Within ωB97M-V/SMD//B3LYP-D4 with 12 explicit outer waters, the reaction [Hf(OH)4(H2O)2] + HSO3⁻ + H⁺ ⇌ [Hf(SO3)(OH)2(H2O)3] + H2O in aqueous solution (ligand, in any protonation state: sulfite) (remark: not checked against measurements, and ωB97M-V/SMD's mean absolute error on binding constants is 1.8 log units) is found to have a log10 of the equilibrium constant at 25 °C of 9.4 and a standard Gibbs energy of reaction at 25 °C of -53.5 kJ/mol.

the aqueous equilibrium [PtCl2(OH)4]²⁻ + Cl⁻ + H⁺ ⇌ [PtCl3(OH)3]²⁻ + H2O was studied in ωB97M-V/C-PCM//B3LYP-D4 with no outer waters and a literature proton hydration energy (remark: not checked against measurements, and ωB97M-V/SMD's mean absolute error on binding constants is 8.1 log units), where its log10 of the equilibrium constant at 25 °C equals 11.0.

Within PBE0-D3(BJ)/SMD//B3LYP-D4 with no outer waters, the reaction [Hf(C2O4)(OH)2(H2O)3] + C2H2O4 ⇌ [Hf(C2O4)2(H2O)4] + H2O in aqueous solution (ligand, in any protonation state: oxalate) (remark: not checked against measurements, and ωB97M-V/SMD's mean absolute error on binding constants is 8.1 log units) is found to have a log10 of the equilibrium constant at 25 °C of 10.2.

Within r²SCAN-D4/SMD//B3LYP-D4 with no outer waters and a literature proton hydration energy, the reaction [TaCl(OH)4(H2O)] + Cl⁻ + H⁺ ⇌ [TaCl2(OH)3(H2O)] + H2O in aqueous solution (remark: not checked against measurements, and ωB97M-V/SMD's mean absolute error on binding constants is 8.1 log units) is found to have a log10 of the equilibrium constant at 25 °C of 4.3.

the aqueous equilibrium [MoO4]²⁻ + C3H6O3 ⇌ [MoO3(C3H4O3)]²⁻ + H2O (ligand, in any protonation state: L-lactate) was studied in ωB97M-V/C-PCM//B3LYP-D4 with no outer waters (remark: not checked against measurements, and ωB97M-V/SMD's mean absolute error on binding constants is 8.1 log units), where its log10 of the equilibrium constant at 25 °C equals 8.2.

[SnCl3(OH)3]²⁻ + H⁺ + Cl⁻ ⇌ [SnCl4(OH)2]²⁻ + H2O in water was studied in PBE0-D3(BJ)/SMD//B3LYP-D4 with no outer waters and a literature proton hydration energy (remark: not checked against measurements, and ωB97M-V/SMD's mean absolute error on binding constants is 8.1 log units), where its log10 of the equilibrium constant at 25 °C equals 12.7.

the addition of neutral C2H5NO2 to [Sb(OH)3] yielding [Sb(C2H4NO2)(OH)2(H2O)] in aqueous medium (ligand, in any protonation state: glycinate) was studied in ωB97M-V/C-PCM//B3LYP-D4 with no outer waters (remark: not checked against measurements, and ωB97M-V/SMD's mean absolute error on binding constants is 8.1 log units), where its log10 of the equilibrium constant at 25 °C equals 1.8.

the reaction [Ge(OH)4] + C2H5NO2 ⇌ [Ge(C2H4NO2)(OH)3] + H2O in aqueous solution (ligand, in any protonation state: acetohydroxamate) was studied in ωB97M-V/SMD//B3LYP-D4 with no outer waters (remark: not checked against measurements, and ωB97M-V/SMD's mean absolute error on binding constants is 8.1 log units), where its log10 of the equilibrium constant at 25 °C equals 2.4 and its standard Gibbs energy of reaction at 25 °C equals -13.8 kJ/mol.

the addition of neutral HF to [TaF4(OH)(H2O)] yielding [TaF5(H2O)2] in aqueous medium was studied in PBE0-D3(BJ)/SMD//B3LYP-D4 with no outer waters (remark: not checked against measurements, and ωB97M-V/SMD's mean absolute error on binding constants is 8.1 log units), where its log10 of the equilibrium constant at 25 °C equals -0.2.

Within ωB97M-V/SMD//B3LYP-D4 with no outer waters, [TiOF3(OH)]²⁻(aq) + HF(aq) ⇌ [TiOF4]²⁻(aq) + H2O (remark: not checked against measurements, and ωB97M-V/SMD's mean absolute error on binding constants is 8.1 log units) is found to have a log10 of the equilibrium constant at 25 °C of 11.2 and a standard Gibbs energy of reaction at 25 °C of -63.7 kJ/mol.

the aqueous equilibrium [RuF2(OH)2(H2O)2] + HF ⇌ [RuF3(OH)(H2O)2] + H2O was studied in r²SCAN-D4/SMD//B3LYP-D4 with 12 explicit outer waters (remark: not checked against measurements, and ωB97M-V/SMD's mean absolute error on binding constants is 1.8 log units), where its log10 of the equilibrium constant at 25 °C equals -1.4.

[TiO(OH)4]²⁻(aq) + C4H6O6(aq) ⇌ [Ti(C4H3O6)(OH)3(H2O)]²⁻(aq) + H2O (ligand, in any protonation state: L-tartrate) was studied in ωB97M-V/C-PCM//B3LYP-D4 with no outer waters (remark: not checked against measurements, and ωB97M-V/SMD's mean absolute error on binding constants is 8.1 log units), where its log10 of the equilibrium constant at 25 °C equals 28.6.

Within ωB97M-V/C-PCM//B3LYP-D4 with no outer waters, the aqueous equilibrium [TaO(OH)3(H2O)2] + HF ⇌ [TaF(OH)4(H2O)] + H2O (remark: not checked against measurements, and ωB97M-V/SMD's mean absolute error on binding constants is 8.1 log units) is found to have a log10 of the equilibrium constant at 25 °C of 12.4.

the complexation reaction [WO4]²⁻ + C3H4O4 = [WO2(C3H2O4)(OH)2]²⁻ in water (ligand, in any protonation state: malonate) was studied in DLPNO-CCSD(T)/CBS//B3LYP-D4 plus ωB97M-V/SMD solvation with no outer waters (remark: not checked against measurements, and ωB97M-V/SMD's mean absolute error on binding constants is 8.1 log units), where its log10 of the equilibrium constant at 25 °C equals 7.1.

Within r²SCAN-D4/SMD//B3LYP-D4 with 12 explicit outer waters, the reaction of [WO2(OH)2(H2O)2] with C3H4O4 in water to give [WO2(C3H3O4)(OH)(H2O)] and 2 H2O (ligand, in any protonation state: malonate) (remark: not checked against measurements, and ωB97M-V/SMD's mean absolute error on binding constants is 1.8 log units) is found to have a log10 of the equilibrium constant at 25 °C of 0.1.

the aqueous equilibrium [AsO2(OH)2]⁻ + C6H6O2 ⇌ [As(C6H4O2)(OH)4]⁻ (ligand, in any protonation state: catecholate) was studied in PBE0-D3(BJ)/SMD//B3LYP-D4 with 12 explicit outer waters (remark: not checked against measurements, and ωB97M-V/SMD's mean absolute error on binding constants is 1.8 log units), where its log10 of the equilibrium constant at 25 °C equals -5.3.

Within ωB97M-V/SMD//B3LYP-D4 with 12 explicit outer waters, the reaction [WOF(OH)2(H2O)2] + HF ⇌ [WOF2(OH)(H2O)2] + H2O in aqueous solution (remark: not checked against measurements, and ωB97M-V/SMD's mean absolute error on binding constants is 1.8 log units) is found to have a log10 of the equilibrium constant at 25 °C of 1.9 and a standard Gibbs energy of reaction at 25 °C of -10.6 kJ/mol.

the aqueous equilibrium [Ge(OH)6]²⁻ + C2H4O2 ⇌ [Ge(C2H3O2)(OH)5]²⁻ + H2O (ligand, in any protonation state: acetate) was studied in r²SCAN-D4/SMD//B3LYP-D4 with no outer waters (remark: not checked against measurements, and ωB97M-V/SMD's mean absolute error on binding constants is 8.1 log units), where its log10 of the equilibrium constant at 25 °C equals 7.1.

the reaction of [Ti(OH)4(H2O)2] with HNO2 in water to give [Ti(NO2)(OH)3(H2O)] and 2 H2O (ligand, in any protonation state: nitrite) was studied in ωB97M-V/SMD//B3LYP-D4 with no outer waters (remark: not checked against measurements, and ωB97M-V/SMD's mean absolute error on binding constants is 8.1 log units), where its log10 of the equilibrium constant at 25 °C equals 6.1 and its standard Gibbs energy of reaction at 25 °C equals -35.0 kJ/mol.

the complexation reaction [WO4]²⁻ + C2H2O4 = [WO2(C2O4)(OH)2]²⁻ in water (ligand, in any protonation state: oxalate) was studied in PBE0-D3(BJ)/SMD//B3LYP-D4 with 12 explicit outer waters (remark: not checked against measurements, and ωB97M-V/SMD's mean absolute error on binding constants is 1.8 log units), where its log10 of the equilibrium constant at 25 °C equals 9.1.

Within r²SCAN-D4/SMD//B3LYP-D4 with 12 explicit outer waters, the aqueous equilibrium [AsCl2(OH)] + Cl⁻ + H⁺ ⇌ [AsCl3(H2O)] (remark: not checked against measurements, and ωB97M-V/SMD's mean absolute error on binding constants is 1.8 log units) is found to have a log10 of the equilibrium constant at 25 °C of -9.3.

the substitution step from [VO2(OH)2]⁻ to [VO(O2)(OH)2]⁻ in water (H2O2 consumed, H2O released) (ligand, in any protonation state: peroxide) was studied in ωB97M-V/SMD//B3LYP-D4 with 12 explicit outer waters plus a DLPNO-CCSD(T) correction found without them (remark: not checked against measurements, and ωB97M-V/SMD's mean absolute error on binding constants is 1.8 log units; a large T1 diagnostic), where its log10 of the equilibrium constant at 25 °C equals 3.8.

Within LC-ωPBE-D3(BJ)/SMD//B3LYP-D4 with no outer waters, the aqueous equilibrium [WO(C2O4)(OH)2(H2O)] + C2H2O4 ⇌ [WO2(C2HO4)(C2H2O4)(OH)(H2O)] (ligand, in any protonation state: oxalate) (remark: not checked against measurements, and ωB97M-V/SMD's mean absolute error on binding constants is 8.1 log units) is found to have a log10 of the equilibrium constant at 25 °C of -7.8.

Within PBE0-D3(BJ)/SMD//B3LYP-D4 with no outer waters, the substitution step from [B(OH)4]⁻ to [BF(OH)3]⁻ in water (HF consumed, H2O released) (remark: not checked against measurements, and ωB97M-V/SMD's mean absolute error on binding constants is 8.1 log units) is found to have a log10 of the equilibrium constant at 25 °C of 10.1.